{"compound": "α-cristobalite SiO2(101) with 4.9 single silanols per nm²", "system": "reaction O-SiCl3* + H2 → O-SiHCl2* + HCl (co-reactant's ligand exchange; following O-H* + SiCl4 → O-SiCl3* + HCl; the grafted Si is bonded to one O of the surface), 1.63 nm² cell", "method": "transition-state theory on HSE06-D3(BJ)//r2SCAN+rVV10 with a CCSD(T) cluster correction", "remark": "r2SCAN+rVV10 missed its lab check on barriers", "log10 of the rate of crossing the barrier in s⁻¹ (from the gas at 1 Torr, per free site, 100 °C)": -29.1, "log10 of the rate of crossing the barrier in s⁻¹ (from the gas at 1 Torr, per free site, 200 °C)": -22.0, "log10 of the rate of crossing the barrier in s⁻¹ (from the gas at 1 Torr, per free site, 300 °C)": -17.5, "log10 of the rate of crossing the barrier in s⁻¹ (from the gas at 1 Torr, per free site, 400 °C)": -14.3}